DFT results

We ran rSCAN on PbLi$_{2}$K$_{2}$O$_{4}$ (C2/m) and found that its conduction-band effective mass is 0.47 mₑ.
We ran LDA on MgZnGeSe4 (I-4) (remark: doubtful) and found that its conduction-band effective mass is 0.22 mₑ.
When BiNbO$_{4}$ (bismuth niobate) (Cmc2$_{1}$) is calculated with GGA-PBEsol (remark: doubtful), the conduction-band effective mass is 0.78 mₑ.
We ran HSE on Pb5S4Te (C2/m) (remark: doubtful) and found that its conduction-band effective mass is 0.16 mₑ.
We ran PBEsol+D3(BJ) on SnLiCsBr$_{6}$ (P312) and found that its conduction-band effective mass is 0.71 mₑ.
When PdNaCsO$_{2}$ (C2/m) is calculated with mBEEF, the conduction-band effective mass is 0.73 mₑ.
When LiGaSTe (Cc) is calculated with TASK (remark: doubtful), the conduction-band effective mass is 0.72 mₑ.
When MoYN$_{3}$ (Pmc2$_{1}$) is calculated with r2SCAN+SOC, the conduction-band effective mass is 0.95 mₑ.
We ran r²SCAN on ordered AlAs$_{0.5}$Sb$_{0.5}$ (P$\bar{4}$m2) and found that its conduction-band effective mass is 0.18 mₑ.
When ZnMnS$_{2}$ (P$\bar{4}$m2) is calculated with r²SCAN, the conduction-band effective mass is 0.28 mₑ.
We ran r²SCAN on CuLi$_{4}$NBrCl (Imm2) (remark: doubtful) and found that its conduction-band effective mass is 0.43 mₑ.
When WNb$_{2}$O$_{8}$ (Cm) is calculated with r²SCAN, the conduction-band effective mass is 0.89 mₑ.
When K2PdF3Br (Amm2) is calculated with OFR2, the conduction-band effective mass is 1.17 mₑ.
When AuLi$_{2}$Cl (Fm$\bar{3}$m) is calculated with EV93, the conduction-band effective mass is 0.26 mₑ.
When Na$_{2}$KP (Fm$\bar{3}$m) is calculated with TASK, the conduction-band effective mass is 0.26 mₑ.
When MgInNO (Pmc21) is calculated with GGA-PBEsol, the conduction-band effective mass is 0.14 mₑ.
We ran r2SCAN+rVV10 on P$_{2}$Te$_{2}$S (R$\bar{3}$m) and found that its conduction-band effective mass is 0.10 mₑ.
When Al$_{3}$GaAsP$_{2}$Sb (Cm) is calculated with r²SCAN, the conduction-band effective mass is 0.22 mₑ.
When LaHI$_{2}$ (P6$_{3}$/mmc) is calculated with SCAN+rVV10, the conduction-band effective mass is 1.40 mₑ.
When Mo$_{2}$W$_{2}$Te$_{5}$Se$_{3}$ (Pm) is calculated with LDA, the conduction-band effective mass is 0.75 mₑ.
When SnGeSi4 (I-4m2) is calculated with r²SCAN, the conduction-band effective mass is 0.27 mₑ.
We ran GGA-PBEsol on Zn$_{2}$Ag$_{2}$TeO$_{6}$ (C2/m) and found that its conduction-band effective mass is 0.48 mₑ.
We ran SCAN on Al2B2P3Sb (R3m) and found that its conduction-band effective mass is 0.36 mₑ.
We ran GGA-PBEsol on Au$_{3}$LiNa$_{2}$C$_{6}$ (R32) and found that its conduction-band effective mass is 0.29 mₑ.
When Ca4CdTe5 (I4/mmm) is calculated with r2SCAN+rVV10 (remark: doubtful), the conduction-band effective mass is 1.13 mₑ.
We ran WC on Zn$_{4}$CaSe$_{4}$Te (Imm2) and found that its conduction-band effective mass is 0.12 mₑ.
When GaCs$_{2}$Cl$_{5}$ (I4mm) is calculated with HSE, the conduction-band effective mass is 0.63 mₑ.
We ran r²SCAN on K$_{2}$RbCsO$_{4}$ (C2) and found that its conduction-band effective mass is 1.02 mₑ.
We ran r²SCAN on BeMg$_{2}$O$_{3}$ (Cc) and found that its conduction-band effective mass is 0.40 mₑ.
We ran rSCAN on TlMgLiO$_{3}$ (Imm2) and found that its conduction-band effective mass is 0.26 mₑ.
We ran r²SCAN on Mg3ZnSeTe3 (R3m) and found that its conduction-band effective mass is 0.17 mₑ.
We ran r²SCAN on ZnMg$_{3}$Si$_{2}$O$_{8}$ (R$\bar{3}$m) and found that its conduction-band effective mass is 0.37 mₑ.